Calculated properties

Calculations on a copper interstitial defect in quartz (silicon dioxide) in P3221, trigonal (total magnetic moment 1 μB for q = 0 and 0 μB for q = -1, metastable configuration at q = -1) with DD-r2SCAN (remark: one charge is never the lowest (negative U)) yield a mass-weighted displacement ΔQ between the charge states (0/-1) of 3.02 amu^½ Å and a largest displacement of an atom between the charge states (0/-1) of 0.28 Å. Calculations on Zr on Hf's site next to a vacancy of O in monoclinic HfO2 in P21/c (on the O site with 4 Hf neighbours at a mean 2.20 Å, net spin 1 μB at charge +1 and 0 μB at charge 0, in a metastable form at charge +1) with HSE06 yield a mass-weighted displacement ΔQ between the charge states (+1/0) of 2.77 amu^½ Å and a largest displacement of an atom between the charge states (+1/0) of 0.10 Å.